We ran r2SCAN+rVV10 on rescaled r2SCAN geometries on H at a vacancy trap on the Al sublattice of Ti2AlN (P6_3/mmc) (H coordinated by 3 Ti, vacancy formation energy included, H referenced to H2 gas and removed Al to elemental Al) (remark: not checked against measurements) and found that its heat of solution without zero-point correction is 2.18 eV and its solution energy including r2SCAN zero-point energy is 2.25 eV.

We ran rev-vdW-DF2 on r2SCAN+rVV10 geometries on one Cl2 molecule in amorphous SiO2 (at one cell's lowest site, centred 3.34 Å from the nearest atom of the undisturbed glass, closest contact Cl to O 2.79 Å) (remark: not checked against measurements; a learned potential made the glass) and found that its incorporation energy relative to the isolated gas species (negative if bound) is -0.57 eV.

When lithium replacing tantalum in TaC (tantalum monocarbide) (Fm-3m) (rich conditions defined by equilibrium with the elemental solids or by vacancy formation energies falling to zero, other intermetallic or compound phases disregarded) is calculated with DFT-r2SCAN (remark: not checked against measurements; may not be converged with the cell's size), the solution energy of Li under Ta-rich conditions, relative to bulk Li is 0.43 eV and the solution energy of Li under C-rich conditions, relative to bulk Li is -0.20 eV.

When C at a vacancy trap on the Si sublattice of Ni2Si (dinickel silicide) (Pnma) (C neighboring 6 Ni, incl. Si vacancy formation, μ_C from CH4 with H2 as product, μ_Si from pure Si) is calculated with DFT-r2SCAN (remark: not checked against measurements), the heat of solution without zero-point correction is 4.81 eV and the heat of solution with zero-point correction is 4.22 eV.